First-principles data

A neutral Cu vacancy (site 2 of 2) in ScCu4In3O8 [P2/m] (32-atom cell) was studied in revPBE0, where its computed largest energy gap near the Fermi level equals 1.633 eV, its computed occupied-unoccupied gap equals 0.000 eV, its total spin moment per cell equals 1 μ_B and its max. atomic spin moment m_s equals 0.425 μ_B.
Measurements on AsPRu (phase not stated) find an optical gap of 0.8 eV (298 K, approximate, sintered powder, diffuse reflectance). Within rSCAN, AsPRu [P2/m] is found to have a computed largest energy gap near the Fermi level of 0.278 eV and a computed occupied-unoccupied gap of 0.278 eV.
GaInSe2 [Pmm2] was studied in DSH, where its computed largest energy gap near the Fermi level equals 1.818 eV and its computed occupied-unoccupied gap equals 1.818 eV.
Within HSE06, I_Te in KTe2Tl [I4/mcm] (1 in 16) is found to have a computed largest energy gap near the Fermi level of 0.647 eV and a computed occupied-unoccupied gap of 0.000 eV.
PbFCl-type calcium hydride chloride was studied in MS-PBEl, where its computed largest energy gap near the Fermi level equals 4.394 eV and its computed occupied-unoccupied gap equals 4.394 eV.
Within DD-r2SCANH+SOC, neutral V_Zr in O6PbSc2Zr [Pmn21] (40-atom cell) is found to have a computed largest energy gap near the Fermi level of 2.634 eV and a computed occupied-unoccupied gap of 2.634 eV.
Within HSE06, B_C in cadmium(II) oxalate [P21/c] (1 in 8) is found to have a computed largest energy gap near the Fermi level of 2.389 eV, a computed occupied-unoccupied gap of 2.389 eV, a total spin moment per cell of 1 μ_B and a max. atomic spin moment m_s of 0.127 μ_B.
In2Si2O7 [C2/m] was studied in DD-RSH-CAM, where its computed largest energy gap near the Fermi level equals 6.678 eV and its computed occupied-unoccupied gap equals 6.678 eV.